Within LAK on r²SCAN geometries, a Ga atom (bonded to 4 O at 1.84 to 1.89 Å) (the lower in coupling of 2 such) in amorphous Ga-Zn-O with Ga:Zn = 2:1 (defect-free, quenched sample 4) (remark: such values missed their lab check; a learned potential made the glass) is found to have a C_Q (e²qQ/h) of ⁷¹Ga of 9.9 MHz.
Within LAK on r²SCAN geometries, a Ga atom (with a share of the trapped electrons; neighbours O at 1.85, 1.95 and 1.98 Å; nearest metal In at 2.66 Å; 2.41 Å from the defect) at interstitial H (charge -1; as a hydroxyl; nearest metals Zn at 2.4 Å, Ga at 2.4 Å, In at 2.6 Å, In at 2.8 Å and Zn at 3.0 Å) in amorphous In-Ga-Zn oxide (In:Ga:Zn = 2:1:3) (remark: such values missed their lab check; a learned potential made the glass; metals trap two of the electrons, and in HSE06 such forms are almost never as stable as charge +1) is found to have a C_Q (e²qQ/h) of ⁷¹Ga of 26.5 MHz and a η (EFG) of 0.77.
A Ga atom (bonded to 5 O at 1.86 to 2.21 Å) in amorphous In-Ga-O with In:Ga = 1:5 (defect-free, quenched sample 6) was studied in LAK on r²SCAN geometries (remark: such values missed their lab check; a learned potential made the glass; the sign means little, as η is near 1), where its C_Q (e²qQ/h) of ⁷¹Ga equals -20.5 MHz.
A Ga atom (bonded to 5 O; 3.61 Å from the defect) at interstitial H (charge -1; as H on metal; nearest metals Ga at 1.6 Å, Ga at 2.3 Å, Ga at 2.6 Å, Ga at 3.0 Å and Ga at 3.2 Å) in amorphous Ga-Zn oxide (Ga:Zn = 5:1) was studied in HSE06 on r²SCAN geometries (remark: such values missed their lab check; a learned potential made the glass; usually not the lowest form at this charge), where its C_Q (e²qQ/h) of ⁷¹Ga equals 15.0 MHz.
Within LAK on r²SCAN geometries, a Ga atom (bonded to 5 O; 3.89 Å from the defect) at interstitial H (charge +1; as a hydroxyl; nearest metals Ga at 2.5 Å, In at 2.7 Å, In at 3.0 Å, Zn at 3.0 Å and Ga at 3.1 Å) in a-In–Ga–Zn–O with cation ratio In:Ga:Zn = 1:2:1 (remark: such values missed their lab check; a learned potential made the glass) is found to have a C_Q (e²qQ/h) of ⁷¹Ga of 14.4 MHz.
Within DFT (r2SCAN), a Ga atom (bonded to 4 O; 2.83 Å from the defect) at an O vacancy (charge +2; the missing O was bonded to 1 In, 2 Ga and 1 Zn; nearest metals In at 2.4 Å, Ga at 2.5 Å, Zn at 2.7 Å, Ga at 2.8 Å and Zn at 3.2 Å) in amorphous In-Ga-Zn oxide (In:Ga:Zn = 1:4:1) (remark: such values missed their lab check; a learned potential made the glass; includes a lasting rearrangement of the glass) is found to have a C_Q (e²qQ/h) of ⁷¹Ga of 15.9 MHz and a η (EFG) of 0.61.
A Ga atom (neighbours O at 1.80, 1.83 and 1.85 Å; H at 1.70 Å; nearest metal Ga at 3.03 Å; 1.7 Å from the defect) at an O vacancy holding one H (charge +1; as H on metal; the missing O was bonded to 1 In and 3 Ga; nearest metals Ga at 1.9 Å, Ga at 1.9 Å, Ga at 2.4 Å, In at 2.7 Å and Ga at 3.2 Å) in amorphous In-Ga-O with In:Ga = 1:2 was studied in LAK on r²SCAN geometries (remark: such values missed their lab check; a learned potential made the glass), where its C_Q (e²qQ/h) of ⁷¹Ga equals 17.0 MHz and its η (EFG) equals 0.10.
Within DFT (r2SCAN), a Ga atom (bonded to 4 O; 3.69 Å from the defect) at an O vacancy holding one H (charge +1; as H on metal; the missing O was bonded to 2 Ga and 1 Zn; nearest metals Ga at 1.8 Å, Zn at 2.0 Å, Ga at 2.8 Å, Ga at 3.5 Å and Ga at 3.6 Å) in amorphous Ga-Zn-O with Ga:Zn = 1:1 (remark: such values missed their lab check; a learned potential made the glass; the sign means little, as η is near 1) is found to have a C_Q (e²qQ/h) of ⁷¹Ga of -10.0 MHz and a η (EFG) of 0.97.
A Ga atom (bonded to 4 O and 1 H; to 4 O without the defect; 1.79 Å from the defect) at an O vacancy with one H 2.5 Å away (charge -1; as H on metal; the missing O was bonded to 1 Ga and 3 Zn; the metals nearest to the vacant site are Ga at 1.6 Å, Zn at 1.6 Å, Zn at 1.7 Å, Zn at 2.5 Å and Ga at 3.2 Å) in amorphous Ga-Zn oxide (Ga:Zn = 1:5) was studied in LAK on r²SCAN geometries (remark: such values missed their lab check; a learned potential made the glass; metals trap two of the electrons, and in HSE06 such forms are almost never as stable as charge +1), where its C_Q (e²qQ/h) of ⁷¹Ga equals 21.6 MHz.
A Ga atom (bonded to 4 O at 1.78 to 1.89 Å) in Ga2O3 in the amorphous state (defect-free, quenched sample 5) was studied in LAK on r²SCAN geometries (remark: such values missed their lab check; a learned potential made the glass), where its C_Q (e²qQ/h) of ⁷¹Ga equals -22.2 MHz.
Within DFT (r2SCAN), a Ga atom (bonded to 4 O; 3.47 Å from the defect) at an O vacancy (charge 0; the missing O was bonded to 4 Zn; nearest metals Zn at 1.6 Å, Zn at 1.7 Å, Zn at 1.8 Å, Zn at 1.8 Å and Ga at 3.5 Å) in a-In–Ga–Zn–O with cation ratio In:Ga:Zn = 1:1:4 (remark: such values missed their lab check; a learned potential made the glass) is found to have a C_Q (e²qQ/h) of ⁷¹Ga of -9.4 MHz and a η (EFG) of 0.50.
A Ga atom (bonded to 4 O; 3.62 Å from the defect) at an O vacancy holding one H (charge +1; as H on metal; the missing O was bonded to 4 In; nearest metals In at 2.2 Å, In at 2.2 Å, In at 2.5 Å, In at 2.6 Å and Ga at 3.6 Å) in amorphous In-Ga-O with In:Ga = 2:1 was studied in HSE06 on r²SCAN geometries (remark: such values missed their lab check; a learned potential made the glass), where its C_Q (e²qQ/h) of ⁷¹Ga equals 21.6 MHz.